Computed values

[DFT (r2SCAN)] GaN, (B_Ga–Zn_Ga) defect complex: E(d = 4.5 Å) − E(nearest pair) for q = -1 (lowest found) = 0.10 eV
[DFT (r2SCAN)] m-HfO2, (Ca_Hf–Va_O) defect complex: E(d = 3.57 Å) − E(nearest pair) for q = 0 (lowest found) = 0.76 eV, E(d = 3.73 Å) − E(nearest pair) for q = 0 (lowest found) = 1.02 eV, E(d = 3.92 Å) − E(nearest pair) for q = 0 (lowest found) = 0.87 eV, E(d = 4.28 Å) − E(nearest pair) for q = 0 (lowest found) = 0.98 eV, E(d = 4.52 Å) − E(nearest pair) for q = 0 (lowest found) = 0.92 eV, E(d = 4.77 Å) − E(nearest pair) for q = 0 (lowest found) = 0.86 eV
[DFT (r2SCAN)] BN (space group F-43m), O on N's site next to a vacancy of B: E(d = 2.99 Å) − E(nearest pair) for q = -2 (lowest found) = 2.13 eV
[DFT (r2SCAN)] β-Ga2O3 (space group C2/m, monoclinic), (Al_Ga–Ge_Ga) defect complex: E(d = 4.47 Å) − E(nearest pair) for q = +1 (lowest found) = 0.01 eV
[DFT (r2SCAN)] C (space group Fd-3m), B on C's site next to B on C's site: E(d = 2.52 Å) − E(nearest pair) for q = -2 (lowest found) = -1.33 eV, E(d = 2.95 Å) − E(nearest pair) for q = -2 (lowest found) = -1.51 eV, E(d = 3.56 Å) − E(nearest pair) for q = -2 (lowest found) = -1.62 eV
[DFT (r2SCAN)] monoclinic ZrO2, (Al_Zr–Sr_Zr) defect complex: E(d = 4.56 Å) − E(nearest pair) for q = -3 (lowest found) = 0.49 eV
[DFT (r2SCAN)] 4H-SiC (space group P63mc), As on Si's site next to Ge on Si's site: E(d = 4.36 Å) − E(nearest pair) for q = +1 (lowest found) = -0.01 eV
[DFT (r2SCAN)] cubic Y2O3 (space group Ia-3, cubic), (Hf_Y–N_O) defect complex: E(d = 4.0 Å) − E(nearest pair) for q = 0 (lowest found) = 0.44 eV, E(d = 4.22 Å) − E(nearest pair) for q = 0 (lowest found) = 0.47 eV, E(d = 4.47 Å) − E(nearest pair) for q = 0 (lowest found) = 0.48 eV, E(d = 4.49 Å) − E(nearest pair) for q = 0 (lowest found) = 0.47 eV, E(d = 4.5 Å) − E(nearest pair) for q = 0 (lowest found) = 0.44 eV, E(d = 4.51 Å) − E(nearest pair) for q = 0 (lowest found) = 0.45 eV
[DFT (r2SCAN)] Ge, (In_Ge–S_Ge) defect complex: E(d = 4.01 Å) − E(nearest pair) for q = +1 (lowest found) = 0.82 eV, E(d = 4.71 Å) − E(nearest pair) for q = +1 (lowest found) = 0.94 eV, E(d = 5.68 Å) − E(nearest pair) for q = +1 (lowest found) = 0.97 eV
[DFT (r2SCAN)] theta-Al2O3 (space group C2/m, monoclinic), (Ga_Al–Hf_Al) defect complex: E(d = 4.31 Å) − E(nearest pair) for q = +1 (lowest found) = -0.02 eV
[DFT (r2SCAN)] ZnTe, (Al_Zn–Cl_Te) defect complex (remark: Al_Zn–Cl_Te can rearrange into a lower defect): E(d = 5.07 Å) − E(nearest pair) for q = +2 (lowest found) = 0.03 eV
[DFT (r2SCAN)] InP, (O_P–O_P) defect complex: E(d = 5.91 Å) − E(nearest pair) for q = +2 (lowest found) = -0.06 eV